Computed values

With r2SCAN+rVV10, we obtain for rhombohedral ZnCs4Sb2 (R-3m, #166) a magnitude of CQ(Sb) of 136 MHz and a highest nuclear quadrupole resonance frequency of antimony of 40.7 MHz. With r2SCAN+rVV10, we obtain for monoclinic C2H8NBr (P21/m, #11) a magnitude of CQ(Br) of 44.8 MHz and a highest nuclear quadrupole resonance frequency of bromine of 23.3 MHz. Calculations on tetragonal Pd6CrSc (P4/mmm, #123) with DFT (r2SCAN) yield a magnitude of CQ(Cr) of 2.99 MHz and a highest nuclear quadrupole resonance frequency of chromium of 1.50 MHz. With DFT (r2SCAN), we obtain for monoclinic Ga2Cu3Ca2 (C2/m, #12) a magnitude of CQ(Ga) of 12.6 MHz and a highest nuclear quadrupole resonance frequency of gallium of 6.46 MHz. Calculations on tetragonal PdNiCo2 (P4/nmm, #129) with DFT (r2SCAN) yield a magnitude of CQ(Pd) of 36.2 MHz and a highest nuclear quadrupole resonance frequency of palladium of 10.9 MHz. With r2SCAN+rVV10, we obtain for orthorhombic ZnTl2LiCl5 (Cmc21, #36) a magnitude of CQ(Zn) of 6.86 MHz and a highest nuclear quadrupole resonance frequency of zinc of 2.00 MHz. With r2SCAN+rVV10, we obtain for monoclinic AlAuK2Cl6 (C2, #5) a magnitude of CQ(Al) of 1.09 MHz and a highest nuclear quadrupole resonance frequency of aluminum of 0.305 MHz. Calculations on orthorhombic InLaSr2Se5 (Cmc21, #36) with r2SCAN+rVV10 yield a magnitude of CQ(In) of 209 MHz and a highest nuclear quadrupole resonance frequency of indium of 32.9 MHz.